First-principles data

clean W(110) + 7.1 Cl/nm², recoil ejection of WCl2 from the surface, kick along the outward normal to the group WCl2 as a whole with ligands that it shared with its neighbours, which has 10 W-W and 4 Cl-W bonds to the surface and whose W lies 1.93 Å below the highest atom, 0.85 nm² cell at 0 K, one trajectory after a recoil of 11.87 eV by r²SCAN molecular dynamics -> sum of the sphere-projected local magnetic moments on the WCl$_{2}$ at 17.2 fs 0.00 Bohr magnetons, sum of the sphere-projected local magnetic moments on the WCl$_{2}$ at 36.1 fs 0.00 Bohr magnetons, sum of the sphere-projected local magnetic moments on the WCl$_{2}$ at 60.17 fs 1.71 Bohr magnetons, sum of the sphere-projected local magnetic moments on the WCl$_{2}$ at 84.88 fs 1.96 Bohr magnetons, sum of the sphere-projected local magnetic moments on the WCl$_{2}$ at 114.19 fs 2.59 Bohr magnetons, sum of the sphere-projected local magnetic moments on the WCl$_{2}$ at 154.38 fs 2.76 Bohr magnetons